Simulation summary

1. InAlB2N4 [Pm], -1.5% uniaxial strain along [001]: hybrid DFT (HSE06) computed lowest direct band-gap energy E_dir 3.634 eV
2. rhombohedral Ti3Ru4Cu [#166]: PET-MAD-S 1.6 (machine-learned potential) G_H 76.86 GPa, isotropic Young's modulus in the Voigt–Reuss–Hill (VRH) scheme 201.8 GPa, C11 276.2 GPa, C12 133.3 GPa, C13 134.5 GPa, C33 262.8 GPa
3. cubic V6CoPd [#200]: SevenNet-0 (machine-learned potential) G_H 33.33 GPa, isotropic Young's modulus in the Voigt–Reuss–Hill (VRH) scheme 94.60 GPa, C11 227.4 GPa, C12 177.9 GPa, C44 40.65 GPa, isotropic Poisson ratio (VRH) 0.419
4. tetragonal ordered KMg0.5Cd0.5As [#115]: BEEF-vdW (remark: doubtful) hole effective mass (harmonic mean over directions) 0.570 m₀
5. BeZnCdTe3 [Cc]: DFT-PBEsol enthalpy of formation -0.4 eV per atom
6. tetragonal Fr2LuAgI5Br [#107]: r2SCAN+SOC enthalpy of formation -1.6 eV per atom
7. tetragonal LaBiO2S [#107]: DFT (r2SCAN) (remark: doubtful: two programs disagree under PBEsol) relative permittivity ε_r (electronic contribution, averaged over directions) 6.832, directionally averaged long-wavelength refractive index 2.614, refractive index difference n_e − n_o -0.120
8. orthorhombic B5N3PAs [#44], P = 6 GPa: DFT (r2SCAN) wavenumber of the lowest-lying optical phonon at the Brillouin zone centre (negative if imaginary) 181.3 cm⁻¹, average κ_L at 300 K 96.50 W/m·K, direction-averaged lattice contribution to the thermal conductivity at 300 K with every element isotopically pure 102.0 W/m·K